Ti(NMe2)4 adsorbed on Ge(100)-(2×1), with one OH and one H on each dimer, and every OH on the same side of the row, coverage 0.78 per nm², reacted: split into TiC6H19N3O (with OH from the surface, unbound) and C2H6N (on Ge), 1 Ti-N bond opened | ωB97M-V//r2SCAN+rVV10 (remark: not checked against measurements; other products may be lower) | reactive chemisorption energy, gas-phase reference (negative = exothermic) -1.61 eV
GaEt3 adsorbed on bare Ni(111), coverage 1.20 per nm², reacted: split into GaC2H5 (on Ni) and 2 × C2H5 (on Ni), 2 Ga-C bonds opened | rev-vdW-DF2 (remark: the same calculation in r2SCAN+rVV10 missed its lab check; other products may be lower) | reactive chemisorption energy, gas-phase reference (negative = exothermic) -2.55 eV
NH₂/GaN(0001), H on 3/4 of the outermost Ga atoms, coverage 0.95 per nm², reacted: NH3 (with H from the surface, on Ga) | r2SCAN+rVV10 (remark: not checked against measurements; the slab has an unscreened polarization field; other products may be lower) | reactive chemisorption energy, gas-phase reference (negative = exothermic) -3.22 eV
trifluoroacetylacetone (enol) adsorbed on bare monoclinic ZrO2(-111), coverage 0.75 per nm², reacted: split into C5H4O2F3 (on Zr) and H (on O), 1 O-H bond opened | r2SCAN+rVV10 (remark: not checked against measurements; other products may be lower) | reactive chemisorption energy, gas-phase reference (negative = exothermic) -2.88 eV
O3 adsorbed on β-Si3N4(0001) with 6.0 Si-H and 6.0 NH per nm², coverage 0.67 per nm², reacted: split into OH (with H from the surface, on Si), O (on Si) and O (on N), 2 O-O bonds opened | RPBE-D3//r2SCAN+rVV10 (remark: not checked against measurements; other products may be lower) | reactive chemisorption energy, gas-phase reference (negative = exothermic) -3.82 eV
SiF₄ on the bare (111) surface of bixbyite In₂O₃, coverage 0.56 per nm², reacted: split into SiF3 (on O) and F (on In), 1 Si-F bond opened | RPBE-D3//r2SCAN+rVV10 (remark: not checked against measurements; other products may be lower) | reactive chemisorption energy, gas-phase reference (negative = exothermic) -1.44 eV
acetic acid adsorbed on bare tetragonal SrTiO3(001), SrO-ended, coverage 0.83 per nm², reacted: split into C2H3O2 (on Sr) and H (on O), 1 O-H bond opened | HSE06-D3//r2SCAN+rVV10 (remark: the real surface's reconstruction is left out; other products may be lower) | reactive chemisorption energy, gas-phase reference (negative = exothermic) -2.72 eV
OH adsorbed on GaAs(110), with one OH on each top Ga and one H on each top As, coverage 0.74 per nm², reacted: OH2 (with H from the surface, unbound) | ωB97M-V//r2SCAN+rVV10 (remark: not checked against measurements; the surface is metastable, as it has a lower form; other products may be lower) | reactive chemisorption energy, gas-phase reference (negative = exothermic) -2.65 eV
SiH2(NEt2)2 adsorbed on bare β-Ga2O3(010), coverage 0.49 per nm², reacted: split into SiC8H21N2 (on Ga and O) and H (on Ga), 1 Si-H bond opened | HSE06-D3//r2SCAN+rVV10 (remark: not checked against measurements; the surface is metastable, as it has a lower form; other products may be lower) | reactive chemisorption energy, gas-phase reference (negative = exothermic) -3.89 eV
F₂ adsorbed on single-layer WS₂ without a substrate, coverage 0.72 per nm², reacted: split into 2 × F (on S), 1 F-F bond opened | ωB97M-V//r2SCAN+rVV10 (remark: not checked against measurements; other products may be lower) | reactive chemisorption energy, gas-phase reference (negative = exothermic) -1.43 eV
RuO4 adsorbed on Si0.5Ge0.5(100), with OH on each dimer's Si and H on its Ge, on alternate sides of the row, coverage 0.82 per nm², reacted: split into RuO2 (on Ge and Si), O (on Si) and O (on Ge and Si), 2 Ru-O bonds opened | RPBE-D3//r2SCAN+rVV10 (remark: not checked against measurements; one random arrangement of the alloy; other products may be lower) | reactive chemisorption energy, gas-phase reference (negative = exothermic) -5.55 eV
AlEt3 adsorbed on Si(100)-(2×1), with one F on each dimer atom, coverage 0.85 per nm², reacted: split into AlC4H10F (with F from the surface, on F) and C2H5 (on Si), 1 Al-C bond opened | r2SCAN+rVV10 (remark: not checked against measurements; counts from the monomer, though the vapour can be largely dimers; other products may be lower) | reactive chemisorption energy, gas-phase reference (negative = exothermic) -2.48 eV
SiH3[N(CH3)2] adsorbed on clean IrO₂(110), coverage 0.83 per nm², reacted: split into SiC2H7N (on Ir and O), H (on O) and H (on Ir), 2 Si-H bonds opened | vdW-DF2 (remark: the same calculation in r2SCAN+rVV10 missed its lab check; the thin slab distorts; other products may be lower) | reactive chemisorption energy, gas-phase reference (negative = exothermic) -5.04 eV
Zr(NMe2)4 adsorbed on α-cristobalite SiO2(101) with 4.9 F per nm², coverage 0.61 per nm², reacted: split into ZrC6H18N3F (with F from the surface, on O and Si) and C2H6N (on Si), 1 Zr-N bond opened | HSE06-D3//r2SCAN+rVV10 (remark: not checked against measurements; other products may be lower) | reactive chemisorption energy, gas-phase reference (negative = exothermic) -1.17 eV
clean In₀.₅Ga₀.₅As(110) with adsorbed Cl₂, coverage 0.69 per nm², reacted: split into Cl (on In) and Cl (on As), 1 Cl-Cl bond opened | ωB97M-V//r2SCAN+rVV10 (remark: the same calculation in r2SCAN+rVV10 missed its lab check; the alloy is an ordered stand-in; other products may be lower) | reactive chemisorption energy, gas-phase reference (negative = exothermic) -3.36 eV
RuCp2 adsorbed on bare Rh(111), coverage 1.01 per nm², reacted: split into RuC5H5 (on Rh) and C5H5 (on Rh), 5 Ru-C bonds opened | rev-vdW-DF2 (remark: the same calculation in r2SCAN+rVV10 missed its lab check; other products may be lower) | reactive chemisorption energy, gas-phase reference (negative = exothermic) -2.78 eV
ZrCl₄ adsorbed on TiN(111) with F occupying all sites of the next N layer, coverage 1.08 per nm², reacted: split into ZrCl3 (on F) and Cl (on Ti), 1 Zr-Cl bond opened | rev-vdW-DF2 (remark: not checked against measurements; an idealized termination; other products may be lower) | reactive chemisorption energy, gas-phase reference (negative = exothermic) -0.27 eV
SiH3(NiPr2) adsorbed on bare wurtzite ZnO(10-10), coverage 0.75 per nm², reacted: split into SiC6H16N (on O and Zn) and H (on Zn), 1 Si-H bond opened | rev-vdW-DF2//r2SCAN+rVV10 (remark: not checked against measurements; other products may be lower) | reactive chemisorption energy, gas-phase reference (negative = exothermic) -2.22 eV
CF₂ on hydroxyl-covered α-Al₂O₃ (11̄02) with μ1-OH and bridging OH densities of 4.1 and 4.1 nm⁻², respectively, coverage 0.82 per nm², reacted: split into CF (on Al and O) and F (on Al), 1 C-F bond opened | ωB97M-V//r2SCAN+rVV10 (remark: not checked against measurements; other products may be lower) | reactive chemisorption energy, gas-phase reference (negative = exothermic) -3.76 eV
ZrCp(NMe2)3 adsorbed on hydroxylated rutile SnO2(110), with 4.7 terminal OH and 4.7 bridging OH per nm², coverage 0.78 per nm², reacted: ZrC11H24N3 (with H from the surface, on O) | rev-vdW-DF2//r2SCAN+rVV10 (remark: not checked against measurements; depends on the slab's thickness; other products may be lower) | reactive chemisorption energy, gas-phase reference (negative = exothermic) -1.34 eV
EtOH adsorbed on bare anatase TiO2(001), coverage 0.78 per nm², reacted: split into C2H5O (on Ti) and H (on O), 1 O-H bond opened | r2SCAN+rVV10 (remark: the real surface's reconstruction is left out; the surface is metastable, as it has a lower form; other products may be lower) | reactive chemisorption energy, gas-phase reference (negative = exothermic) -2.40 eV
SiH2I2 adsorbed on bare Pt(111), coverage 0.94 per nm², reacted: split into SiH (on Pt), H (on Pt) and 2 × I (on Pt), 1 Si-H and 2 I-Si bonds opened | vdW-DF2 (remark: the same calculation in r2SCAN+rVV10 missed its lab check) | reactive chemisorption energy, gas-phase reference (negative = exothermic) -3.02 eV
NO adsorbed on bare Al(111), coverage 0.91 per nm², reacted: split into N (on Al) and O (on Al), 1 N-O bond opened | rev-vdW-DF2 (remark: the same calculation in r2SCAN+rVV10 missed its lab check; other products may be lower) | reactive chemisorption energy, gas-phase reference (negative = exothermic) -7.11 eV
ZnEt2 adsorbed on bare diamond(100), with symmetric dimers (2×1), coverage 0.99 per nm², reacted: split into ZnC2H5 (on C) and C2H5 (on C), 1 Zn-C bond opened | RPBE-D3//r2SCAN+rVV10 (remark: the same calculation in r2SCAN+rVV10 missed its lab check; other products may be lower) | reactive chemisorption energy, gas-phase reference (negative = exothermic) -3.81 eV
SiHMe3 adsorbed on bare θ-TaN(0001), ending in Ta, coverage 1.12 per nm², reacted: split into SiC3H9 (on Ta) and H (on Ta), 1 Si-H bond opened | r2SCAN+rVV10 (remark: this method missed its lab check; the surface is metastable, as it has a lower form; other products may be lower) | reactive chemisorption energy, gas-phase reference (negative = exothermic) -3.37 eV
SiHCl₃ adsorption on hydroxylated hexagonal La₂O₃(0001), OH coverage 10.0 nm⁻², coverage 0.83 per nm², reacted: split into SiHCl2 (on O) and Cl (on La), 1 Si-Cl bond opened | ωB97M-V//r2SCAN+rVV10 (remark: not checked against measurements; one of several forms of this termination; the surface is metastable, as it has a lower form; other products may be lower) | reactive chemisorption energy, gas-phase reference (negative = exothermic) -2.80 eV
clean AlN(101̄0) with adsorbed WCl₅, coverage 1.08 per nm², reacted: split into WCl4 (on Al and N) and Cl (on Al), 1 W-Cl bond opened | rev-vdW-DF2//r2SCAN+rVV10 (remark: not checked against measurements; other products may be lower) | reactive chemisorption energy, gas-phase reference (negative = exothermic) -5.92 eV
clean GaP(110) with adsorbed SiH₂Cl₂, coverage 0.80 per nm², reacted: split into SiH2Cl (on P) and Cl (on Ga), 1 Si-Cl bond opened | RPBE-D3//r2SCAN+rVV10 (remark: the same calculation in r2SCAN+rVV10 missed its lab check; other products may be lower) | reactive chemisorption energy, gas-phase reference (negative = exothermic) -1.17 eV
NF₃ adsorbed on the clean Ta(110) surface, coverage 0.81 per nm², reacted: split into N (on Ta) and 3 × F (on Ta), 3 F-N bonds opened | vdW-DF2 (remark: the same calculation in r2SCAN+rVV10 missed its lab check; other products may be lower) | reactive chemisorption energy, gas-phase reference (negative = exothermic) -15.23 eV
acetic acid adsorbed on fluorinated bixbyite Y2O3(111), with 9.3 F per nm², coverage 0.52 per nm², reacted: split into C2H3O2 (on Y) and H (on O), 1 O-H bond opened | r2SCAN+rVV10 (remark: not checked against measurements; one of several forms of this termination; other products may be lower) | reactive chemisorption energy, gas-phase reference (negative = exothermic) -1.73 eV
Si₂Cl₆/m-HfO₂(001) (clean surface), coverage 0.95 per nm², reacted: split into Si2Cl4 (on O) and 2 × Cl (on Hf), 2 Si-Cl bonds opened | HSE06-D3//r2SCAN+rVV10 (remark: not checked against measurements; the surface is metastable, as it has a lower form; other products may be lower) | reactive chemisorption energy, gas-phase reference (negative = exothermic) -5.45 eV
BCl₃ on a fluorinated rutile GeO₂(110) slab with 5.6 terminal and 5.6 bridging F per square nanometre, coverage 0.93 per nm², reacted: split into BFCl2 (with F from the surface, unbound) and Cl (on Ge), 1 B-Cl bond opened | r2SCAN+rVV10 (remark: not checked against measurements; depends on the slab's thickness; other products may be lower) | reactive chemisorption energy, gas-phase reference (negative = exothermic) -0.80 eV